With DFT-r2SCAN, we obtain for LiPbB5O10 (P21/c, no. 14) a shear modulus μ of 55 GPa and a Young's modulus of 136 GPa.

Calculations on Zn3Al2Sb2Te3 (C2, no. 5) with r2SCAN+rVV10 yield a shear modulus μ of 27 GPa and a Young's modulus of 69 GPa.

With DFT-r2SCAN, we obtain for ordered Mg0.25Zn0.75O (Cm, no. 8) a shear modulus μ of 44 GPa and a Young's modulus of 120 GPa.

With r2SCAN+rVV10, we obtain for KLiTlMgSbSe4 (R3m, no. 160) a shear modulus μ of 21 GPa and a Young's modulus of 53 GPa.

Calculations on CsZr12Ge12Sb8Te4 (Cmmm, no. 65) with r2SCAN+rVV10 yield a shear modulus μ of 43 GPa and a Young's modulus of 105 GPa.

Calculations on Ba4Bi2O (I4mm) with DFT-r2SCAN yield a shear modulus μ of 20 GPa and a Young's modulus of 49 GPa.

Calculations on Ba2NiIrO6 (P3m1, no. 156) with r2SCAN+U yield a shear modulus μ of 55 GPa and a Young's modulus of 142 GPa.

Calculations on La2InAlO6 (Cmc21) with r2SCAN+rVV10 yield a shear modulus μ of 39 GPa and a Young's modulus of 105 GPa.

With DFT-r2SCAN, we obtain for Rh3InAl2 (P4/mmm, no. 123) a shear modulus μ of 95 GPa and a Young's modulus of 245 GPa.

Calculations on Li2CaSiO4 (I-42m) with r2SCAN+rVV10 yield a shear modulus μ of 63 GPa and a Young's modulus of 158 GPa.

With DFT-r2SCAN, we obtain for Ti2AgC (P-3m1, no. 164) a shear modulus μ of 71 GPa and a Young's modulus of 180 GPa.

With DFT-r2SCAN, we obtain for NiCd4 (Im-3m, no. 229) a shear modulus μ of 35 GPa and a Young's modulus of 90 GPa.